GGA-PBEsol predicts that AlGaN4Y2 [Cm, no. 8] has an average distance between Y and its 4 nearest neighbours of 2.190 Å. GGA-PBEsol predicts that Al6GaIn4N12Y [P1, no. 1] has an average distance between Y and its 4 nearest neighbours of 2.200 Å. GGA-PBEsol gives LaY2NbO7 [Cmcm] an average distance between Y and its 4 nearest neighbours of 2.254 Å. r²SCAN gives LaO7TaY2 [Cmcm, no. 63] an average distance between Y and its 4 nearest neighbours of 2.265 Å.